monoclinic hafnium oxide, Cu_i–Sc_Hf, spin magnetic moments of 0 and 1 μB in charge states +2 and +1, respectively
functional: HISS
remark: such values missed their lab check
full width at half maximum of the emission band at 0 K for electron capture at charge +2: 0.63 eV

corundum (alumina), v_O–v_O, spin magnetic moments of 0 and 1 μB in charge states +2 and +1, respectively
functional: r2SCAN
remark: such values missed their lab check
full width at half maximum of the emission band at 0 K for electron capture at charge +2: 0.67 eV
FWHM at 0 K of the luminescence from hole capture by a centre of charge +1: 0.67 eV

α-quartz SiO2 in P3221, vacancy of Si next to interstitial H, net spin 1 μB at charge 0 and 0 μB at charge -1, in a metastable form at charge 0 and -1
functional: DD-r2SCAN
remark: such values missed their lab check
full width at half maximum of the emission band at 0 K for electron capture at charge 0: 0.67 eV
FWHM at 0 K of the luminescence from hole capture by a centre of charge -1: 0.73 eV

silicon (Si), Se_Si–Pt_Si, spin magnetic moments of 1 and 2 μB in charge states +1 and 0, respectively
functional: DD-r2SCAN
remark: the spin is unsure; such values missed their lab check
full width at half maximum of the emission band at 0 K for electron capture at charge +1: 0.11 eV
FWHM at 0 K of the luminescence from hole capture by a centre of charge 0: 0.12 eV

carbon (C) in Fd-3m, cubic, H_i–v_C, spin magnetic moments of 1 and 2 μB in charge states 0 and -1, respectively
functional: HSE06
remark: may be a broken-symmetry spin state; such values missed their lab check
full width at half maximum of the emission band at 0 K for electron capture at charge 0: 0.22 eV
FWHM at 0 K of the luminescence from hole capture by a centre of charge -1: 0.24 eV

hexagonal lanthanum oxide, point defect N_O, spin magnetic moments of 1 and 0 μB in charge states +2 and +1, respectively
functional: HISS
remark: one charge is never the lowest (negative U); the host also self-traps holes; such values missed their lab check
FWHM at 0 K of the luminescence from hole capture by a centre of charge +1: 0.50 eV

beta-gallium oxide, H_i–v_Ga, on Ga bonded to 4 O at 1.84 Å on average, magnetization 1 μB per cell at charge -1 and 0 μB per cell at charge -2, not the lowest-energy form at charge -1
functional: HISS
remark: such values missed their lab check
full width at half maximum of the emission band at 0 K for electron capture at charge -1: 0.62 eV